First-principles data

the abstraction reaction IrH(PF3)4 + CH3 → Ir(PF3)4 + CH4 in the gas phase was studied in transition-state theory with Eckart tunneling on r²SCAN-D4//ωB97X-D3(BJ) (remark: not checked against measurements; overstated, as the saddle lies below the reactants; strong spin-orbit coupling is left out), where its common logarithm of the high-pressure limiting rate coefficient in cm³ molecule⁻¹ s⁻¹ at 100 °C equals -12.4, its common logarithm of the high-pressure limiting rate coefficient in cm³ molecule⁻¹ s⁻¹ at 200 °C equals -12.6, its common logarithm of the high-pressure limiting rate coefficient in cm³ molecule⁻¹ s⁻¹ at 300 °C equals -12.7 and its common logarithm of the high-pressure limiting rate coefficient in cm³ molecule⁻¹ s⁻¹ at 400 °C equals -12.8.
Within transition-state theory with Eckart tunneling on PBE0-D3(BJ)//ωB97X-D3(BJ), the gas-phase silylation Sc(Me-amd)Cp2 + SiH4 → Sc(SiH3)Cp2 + HMe-amd (HMe-amd: N,N'-dimethylacetamidine, Me-amd: N,N'-dimethylacetamidinate) (remark: not checked against measurements) is found to have a common logarithm of the high-pressure limiting rate coefficient in cm³ molecule⁻¹ s⁻¹ at 100 °C of -30.2, a common logarithm of the high-pressure limiting rate coefficient in cm³ molecule⁻¹ s⁻¹ at 200 °C of -26.0, a common logarithm of the high-pressure limiting rate coefficient in cm³ molecule⁻¹ s⁻¹ at 300 °C of -23.8 and a common logarithm of the high-pressure limiting rate coefficient in cm³ molecule⁻¹ s⁻¹ at 400 °C of -22.3.
Within transition-state theory with Eckart tunneling on r²SCAN-D4//ωB97X-D3(BJ), the gas-phase protolysis SiH2(N(CH3)2)(OH) + H2O → SiH(N(CH3)2)(OH)2 + H2 (remark: the same calculation in ωB97M-V missed its lab check on rates) is found to have a common logarithm of the high-pressure limiting rate coefficient in cm³ molecule⁻¹ s⁻¹ at 100 °C of -28.6, a common logarithm of the high-pressure limiting rate coefficient in cm³ molecule⁻¹ s⁻¹ at 200 °C of -25.7, a common logarithm of the high-pressure limiting rate coefficient in cm³ molecule⁻¹ s⁻¹ at 300 °C of -23.7 and a common logarithm of the high-pressure limiting rate coefficient in cm³ molecule⁻¹ s⁻¹ at 400 °C of -22.2.
the ligand redistribution SiH2I2(g) + SiCl(CH3)3(g) → SiHClI2(g) + SiH(CH3)3(g) was studied in transition-state theory with Eckart tunneling on PW6B95-D3(BJ)//ωB97X-D3(BJ) (remark: not checked against measurements), where its common logarithm of the high-pressure limiting rate coefficient in cm³ molecule⁻¹ s⁻¹ at 100 °C equals -37.9, its common logarithm of the high-pressure limiting rate coefficient in cm³ molecule⁻¹ s⁻¹ at 200 °C equals -33.1, its common logarithm of the high-pressure limiting rate coefficient in cm³ molecule⁻¹ s⁻¹ at 300 °C equals -30.0 and its common logarithm of the high-pressure limiting rate coefficient in cm³ molecule⁻¹ s⁻¹ at 400 °C equals -27.8.